We ran RPBE//rev-vdW-DF2 on the reaction Al(CH3)2(Cp)* → Al(CH3)(Cp)* + CH3* on Al-terminated Al3Ta(110) (remark: only an estimate, as no saddle converged) and found that its forward activation barrier from the adsorbed reactant is 0.65 eV and its saddle-point energy with respect to the gaseous reactant is 0.48 eV. We ran r²SCAN+rVV10//rev-vdW-DF2 on the reaction N(CH3)2* → CH3NCH2* + H* on Si-terminated tetragonal MoSi2(112) precovered with 1.6 N(CH3)2 per nm² (simulation cell of 1.24 nm² in the surface plane) (remark: the same calculation in rev-vdW-DF2 missed its lab check on clean surfaces' barriers) and found that its forward activation barrier from the adsorbed reactant is 1.25 eV, its reverse Ea relative to isolated adsorbed products is 0.92 eV and its transition-state energy relative to that on the clean surface, both referenced to the gas phase is 0.21 eV. We ran optB88-vdW//rev-vdW-DF2 on AlHCl₂* → AlHCl* + Cl* on the Al-terminated θ-CuAl₂(001) surface (remark: the same calculation in rev-vdW-DF2 missed its lab check) and found that its forward activation barrier from the adsorbed reactant is 0.22 eV and its saddle-point energy with respect to the gaseous reactant is -1.54 eV. We ran RPBE//rev-vdW-DF2 on Rh(211): Rh(C₂H₄)(acac)* -> Rh(C₂H₄)* + acac* (acac: acetylacetonate) and found that its forward activation barrier from the adsorbed reactant is 0.16 eV. We ran RPBE//rev-vdW-DF2 on the reaction Mo(PhEt)2* → Mo(cyclo[C(CHCH3)CHCHCHCHCH])(PhEt)* + H* on Mo(110) precovered with 4.6 NH per nm² (1.75 nm² cell, PhEt: ethylbenzene) (remark: the reactant is unbound in this method, so this means little) and found that its forward activation barrier from the adsorbed reactant is 0.12 eV. When the reaction Ru(dmbd)* → Ru(CH3C(CH2)C(CH2)CH2)* + H* on Ru(10-15) (dmbd: 2,3-dimethylbutadiene) is calculated with optB88-vdW//rev-vdW-DF2 (remark: the same calculation in rev-vdW-DF2 missed its lab check; the barrier may be too low, as DFT didn't follow the whole path), the forward activation barrier from the adsorbed reactant is 0.49 eV. We ran r²SCAN+rVV10//rev-vdW-DF2 on the decomposition of chemisorbed or physisorbed SiH₂CH₂CHCH₂ to surface-bound SiHCH₂CHCH₂ and H on Ni/Si-terminated NiSi(111) (remark: the same calculation in rev-vdW-DF2 missed its lab check; the barrier may be too low, as DFT didn't follow the whole path) and found that its forward activation barrier from the adsorbed reactant is 0.34 eV. We ran r²SCAN+rVV10//rev-vdW-DF2 on the reaction Ti(NH2)(HF)F2* → Ti(NH2)F2* + HF* on N/Ti-terminated TiN(100) (remark: the same calculation in rev-vdW-DF2 missed its lab check; freeing the products takes more than this barrier; a reactant or product has no intact minimum) and found that its forward activation barrier from the adsorbed reactant is 0.23 eV. When the loss of one H atom from adsorbed CH₂CF₂ to the Ir(111) surface, leaving CHCF₂* and H* is calculated with r²SCAN+rVV10//rev-vdW-DF2 (remark: the same calculation in rev-vdW-DF2 missed its lab check), the forward activation barrier from the adsorbed reactant is 0.27 eV and the saddle-point energy with respect to the gaseous reactant is -1.46 eV. When the reaction CCCHCO* → CHCO* + C2* on W(110) is calculated with RPBE//rev-vdW-DF2, the forward activation barrier from the adsorbed reactant is 0.79 eV. We ran r²SCAN+rVV10//rev-vdW-DF2 on the reaction Si2H6* → 2 SiH3* on Sc/Si-terminated ScSi(010) (axes c < a < b) (remark: the same calculation in rev-vdW-DF2 missed its lab check; the barrier may be too low, as DFT didn't follow the whole path; an earlier saddle may be higher; the saddle is mainly another motion than the bond's breaking) and found that its forward activation barrier from the adsorbed reactant is 0.62 eV and its saddle-point energy with respect to the gaseous reactant is -1.30 eV. We ran r²SCAN+rVV10//rev-vdW-DF2 on the reaction cyclo[CH2CH2CH2CHCHCH]* → chd* + H* on Ru/Si-terminated CsCl-type RuSi(110) (chd: 1,3-cyclohexadiene) (remark: the same calculation in rev-vdW-DF2 missed its lab check) and found that its forward activation barrier from the adsorbed reactant is 0.72 eV. We ran optB88-vdW//rev-vdW-DF2 on the decomposition of chemisorbed or physisorbed AlH₂Cl to surface-bound AlH₂ and Cl on Al/Co-terminated CoAl(110) (remark: the same calculation in rev-vdW-DF2 missed its lab check) and found that its forward activation barrier from the adsorbed reactant is 0.82 eV and its saddle-point energy with respect to the gaseous reactant is -2.52 eV. We ran RPBE//rev-vdW-DF2 on SiCl₄* → SiCl₃* + Cl* on the Si-terminated C54-TiSi₂(111) surface (remark: the reactant is unbound in this method, so this means little) and found that its forward activation barrier from the adsorbed reactant is 0.91 eV. When Mo(NH)(PF₃)* → MoN(PF₃)* + H* on the Mo/N-terminated β-Mo₂N(001) surface is calculated with rev-vdW-DF2 (remark: this method missed its lab check; the barrier may be far too high, as the path may not begin at the reactant's lowest pose), the forward activation barrier from the adsorbed reactant is 1.40 eV. When the decomposition of chemisorbed or physisorbed CH₃CH₂CH₂CH₂ to surface-bound CH₃CH₂CH₂CH and H on Al/Ni-terminated NiAl(110) is calculated with rev-vdW-DF2 (remark: this method missed its lab check), the forward activation barrier from the adsorbed reactant is 0.76 eV. When the loss of one H atom from adsorbed CH₃CH to the Cu(111) surface, leaving CH₃C* and H* is calculated with rev-vdW-DF2 (remark: this method missed its lab check), the forward activation barrier from the adsorbed reactant is 0.75 eV. When the reaction SiI3N(C(CH3)(NCH(CH3)2))(CH(CH3)2)* → SiI2N(C(CH3)(NCH(CH3)2))(CH(CH3)2)* + I* on Si-terminated NiSi2(111) is calculated with rev-vdW-DF2 (remark: this method missed its lab check; a lower, chelated state may have been missed; the barrier may be too low, as DFT didn't follow the whole path), the forward activation barrier from the adsorbed reactant is 0.26 eV. We ran r²SCAN+rVV10//rev-vdW-DF2 on the reaction cyclo[CH₂CH₂CH₂CHCH]* → cyclo[CH₂CH₂CHCHCH]* + H* on Al-terminated Al₃Ti(110) (remark: the same calculation in rev-vdW-DF2 missed its lab check) and found that its forward activation barrier from the adsorbed reactant is 1.14 eV and its saddle-point energy with respect to the gaseous reactant is 0.58 eV. When the reaction Me-amd* → CH3CNCH3* + CH3N* on Si-terminated IrSi(011) (axes b < a < c) (Me-amd: N,N'-dimethylacetamidinate) is calculated with RPBE//rev-vdW-DF2, the forward activation barrier from the adsorbed reactant is 1.33 eV. When the reaction Al(C2H5)(acac)* → Al(acac)* + C2H5* on Al/Ir-terminated IrAl(110) (acac: acetylacetonate) is calculated with rev-vdW-DF2 (remark: this method missed its lab check), the forward activation barrier from the adsorbed reactant is 0.84 eV. We ran r²SCAN+rVV10//rev-vdW-DF2 on the formation of Al(C₂H₅)* and N(CH₃)₂* from Al(N(CH₃)₂)(C₂H₅)* on the Al-terminated γ-TiAl(110) slab (remark: the same calculation in rev-vdW-DF2 missed its lab check; the slab's lower magnetic state isn't used) and found that its forward activation barrier from the adsorbed reactant is 0.80 eV. We ran rev-vdW-DF2 on the reaction Rh(acac)3* → Rh(CH3C(O)CC(CH3)O)(acac)2* + H* on Al/Rh-terminated RhAl(110) (acac: acetylacetonate) (remark: this method missed its lab check) and found that its forward activation barrier from the adsorbed reactant is 0.85 eV and its saddle-point energy with respect to the gaseous reactant is -0.23 eV. We ran rev-vdW-DF2 on the CH₂CHCH₂* → CH₂CCH₂* + H* step on the Si-terminated RhSi(011) slab (MnP prototype, axes b < a < c) (remark: this method missed its lab check) and found that its forward activation barrier from the adsorbed reactant is 1.26 eV.